First-principles data

Al6Ga3In2ScP12 in P1 | LDA | average distance d_avg from Sc to the 4 nearest atoms: 2.488 Å
InScCdSe4 in P222 | PBE | average distance d_avg from Sc to the 4 nearest atoms: 2.601 Å
Al6GaScN8 in P1 | PBEsol | average distance d_avg from Sc to the 4 nearest atoms: 2.035 Å
Bi3ScO4Se2 in Amm2 | PBE | average distance d_avg from Sc to the 4 nearest atoms: 2.094 Å